DFT results

Crystal & Functional & r(Nb-As), leaving ligand, reactant geometry [Å] & Total Wiberg-Mayer bond order to the dissociating ligand & Relaxed bond force constant k_relaxed for the bond that dissociates [N/m] & net Bader charge on the leaving group in the reactant [e] & Vertical bond dissociation energy, electronic energy only [kJ/mol] \\
\hline
gas-phase reaction NbCl5(AsH3) → NbCl5 + AsH3 & PBE0-D3(BJ) & 2.823 & 0.39 & 60 & 0.17 & 86 \\